When a substitutional molybdenum impurity at the silicon site in linzhiite (FeSi<sub>2</sub>) (1-in-16 replacement) is calculated with rMS-RPBEl, the substitution energy is 1.93 eV.